Simulation summary

Compound & Symmetry & Theory & Result \\
\hline
IrLaCa3 & Pm-3m, cubic & r2SCAN & width of the hyperbolic energy window 0.00 eV; CIELAB chroma 6; L* value 77; red–green coordinate a* 0.00; b* value -6; minimum plasma frequency over polarization directions 2.33 eV \\
rocksalt yttrium monotelluride & - & r2SCAN & width of the hyperbolic energy window 0.00 eV; CIELAB chroma 44; L* value 60; red–green coordinate a* 17; b* value 41; minimum plasma frequency over polarization directions 5.82 eV \\
LaBaCsTe7 & Cmcm, orthorhombic & r2SCAN & width of the hyperbolic energy window 2.39 eV; CIELAB chroma 23; L* value 83; red–green coordinate a* -4; b* value 22; minimum plasma frequency over polarization directions 0.01 eV \\
tantalum carbosulfide (Ta2CS2) & P-3m1, trigonal & r2SCAN & width of the hyperbolic energy window 0.81 eV; CIELAB chroma 16; L* value 75; red–green coordinate a* 9; b* value 13; minimum plasma frequency over polarization directions 0.92 eV \\
Pb2Al5Te2 & P4/m, tetragonal & r2SCAN & width of the hyperbolic energy window 0.00 eV; CIELAB chroma 4; L* value 87; red–green coordinate a* 0.00; b* value -4; minimum plasma frequency over polarization directions 2.86 eV \\
IrRh3RuV & Amm2, orthorhombic & r2SCAN & width of the hyperbolic energy window 0.00 eV; CIELAB chroma 0.0; L* value 89; red–green coordinate a* 0.00; b* value 0.0; minimum plasma frequency over polarization directions 4.83 eV \\
In4AuLa & Cmcm, orthorhombic & r2SCAN & width of the hyperbolic energy window 0.00 eV; CIELAB chroma 1; L* value 83; red–green coordinate a* 1; b* value 0.0; minimum plasma frequency over polarization directions 3.80 eV \\
V8Ni2O15 & C2/c, monoclinic & r2SCAN & width of the hyperbolic energy window 0.00 eV; CIELAB chroma 4; L* value 49; red–green coordinate a* 2; b* value -3; minimum plasma frequency over polarization directions 0.51 eV \\
La2Ba3Ge2Se4 & R3m, rhombohedral & r²SCAN+rVV10 & width of the hyperbolic energy window 0.12 eV; CIELAB chroma 9; L* value 53; red–green coordinate a* 9; b* value 1; minimum plasma frequency over polarization directions 0.65 eV \\
Sn3Pd4Ca2 & Cmce, orthorhombic & r2SCAN & width of the hyperbolic energy window 0.00 eV; CIELAB chroma 14; L* value 80; red–green coordinate a* 2; b* value 14; minimum plasma frequency over polarization directions 3.77 eV \\
Pd8SiS & P-4, tetragonal & r2SCAN & width of the hyperbolic energy window 0.00 eV; CIELAB chroma 8; L* value 79; red–green coordinate a* 2; b* value 7; minimum plasma frequency over polarization directions 2.07 eV \\
MgCuCsTe3 & Cmcm, orthorhombic & r2SCAN & width of the hyperbolic energy window 2.02 eV; CIELAB chroma 11; L* value 66; red–green coordinate a* 5; b* value 10; minimum plasma frequency over polarization directions 0.22 eV \\
Bi2Li2O5 & C2/m, monoclinic & r2SCAN & width of the hyperbolic energy window 0.78 eV; CIELAB chroma 23; L* value 59; red–green coordinate a* 16; b* value 16; solar-weighted absorptance of a planar surface 71 % \\
disilicon tritelluride (Si2Te3) & P6_3/mmc, hexagonal & r2SCAN & width of the hyperbolic energy window 0.38 eV; CIELAB chroma 3; L* value 75; red–green coordinate a* -1; b* value -3; minimum plasma frequency over polarization directions 1.80 eV \\
Ga2Zn7Cu9 & P-31m, trigonal & r2SCAN & width of the hyperbolic energy window 0.00 eV; CIELAB chroma 4; L* value 77; red–green coordinate a* 3; b* value -2; minimum plasma frequency over polarization directions 8.50 eV \\
In4BiTe2 & I41/amd & r²SCAN+rVV10 & width of the hyperbolic energy window 0.00 eV; CIELAB chroma 4; L* value 80; red–green coordinate a* -2; b* value 3; minimum plasma frequency over polarization directions 3.46 eV \\
Re2MoTi & I4/mmm, tetragonal & r2SCAN & width of the hyperbolic energy window 0.00 eV; CIELAB chroma 2; L* value 80; red–green coordinate a* 1; b* value 2; minimum plasma frequency over polarization directions 4.54 eV \\
La2Sr3Ge2S4 & R-3m, rhombohedral & r²SCAN+rVV10 & width of the hyperbolic energy window 0.24 eV; CIELAB chroma 15; L* value 59; red–green coordinate a* 6; b* value 14; minimum plasma frequency over polarization directions 0.08 eV \\
Hg8Te & P4/m & r²SCAN+rVV10 & width of the hyperbolic energy window 0.00 eV; CIELAB chroma 3; L* value 82; red–green coordinate a* 3; b* value -1; minimum plasma frequency over polarization directions 4.49 eV \\
Nb3Mo3AlSi & R3 & r2SCAN & width of the hyperbolic energy window 0.00 eV; CIELAB chroma 2; L* value 80; red–green coordinate a* 2; b* value -1; minimum plasma frequency over polarization directions 2.41 eV \\
DyTbTe2 & R-3m, rhombohedral & r2SCAN & width of the hyperbolic energy window 0.00 eV; CIELAB chroma 41; L* value 62; red–green coordinate a* 12; b* value 39; minimum plasma frequency over polarization directions 5.88 eV \\
W5Nb3Ti2Si8N22 & P-6m2, hexagonal & r2SCAN & width of the hyperbolic energy window 0.00 eV; CIELAB chroma 8; L* value 58; red–green coordinate a* 6; b* value 5; minimum plasma frequency over polarization directions 0.01 eV \\
Pb4Er10C3 & I4/mmm, tetragonal & r2SCAN & width of the hyperbolic energy window 0.00 eV; CIELAB chroma 4; L* value 74; red–green coordinate a* -1; b* value 4; minimum plasma frequency over polarization directions 1.13 eV \\
HfSc2S4 & C2/m, monoclinic & r2SCAN & width of the hyperbolic energy window 0.00 eV; CIELAB chroma 15; L* value 47; red–green coordinate a* 15; b* value 1; minimum plasma frequency over polarization directions 3.61 eV \\
Sc2SbBr2 & P-3m1 & r2SCAN & width of the hyperbolic energy window 0.63 eV; CIELAB chroma 9; L* value 49; red–green coordinate a* 7; b* value -6; minimum plasma frequency over polarization directions 0.44 eV \\
ScK8S4 & F-43m, cubic & r²SCAN+rVV10 & width of the hyperbolic energy window 0.00 eV; CIELAB chroma 8; L* value 24; red–green coordinate a* -3; b* value -7; solar-weighted absorptance of a planar surface 81 % \\
LaMgCo & Cmcm & r2SCAN & width of the hyperbolic energy window 0.00 eV; CIELAB chroma 4; L* value 84; red–green coordinate a* -3; b* value 3; minimum plasma frequency over polarization directions 1.74 eV \\
Th6ZnS4 & Cmcm, orthorhombic & r2SCAN & width of the hyperbolic energy window 0.00 eV; CIELAB chroma 12; L* value 83; red–green coordinate a* -1; b* value 12; minimum plasma frequency over polarization directions 2.02 eV \\
WSn2Se2 & P6_3/mmc, hexagonal & r2SCAN & width of the hyperbolic energy window 0.33 eV; CIELAB chroma 6; L* value 78; red–green coordinate a* 5; b* value 4; minimum plasma frequency over polarization directions 0.32 eV \\
HgGeSe & P2_1/m, monoclinic & r²SCAN+rVV10 & width of the hyperbolic energy window 0.07 eV; CIELAB chroma 2; L* value 77; red–green coordinate a* -2; b* value -1; minimum plasma frequency over polarization directions 2.42 eV \\
HgCuLi4Ge2 & P-4m2, tetragonal & r²SCAN+rVV10 & width of the hyperbolic energy window 0.00 eV; CIELAB chroma 12; L* value 63; red–green coordinate a* -1; b* value -12; minimum plasma frequency over polarization directions 5.30 eV \\
Pu2C3-type yttrium sesquicarbide & - & r2SCAN & width of the hyperbolic energy window 0.00 eV; CIELAB chroma 34; L* value 82; red–green coordinate a* -9; b* value 33; solar-weighted absorptance of a planar surface 42 % \\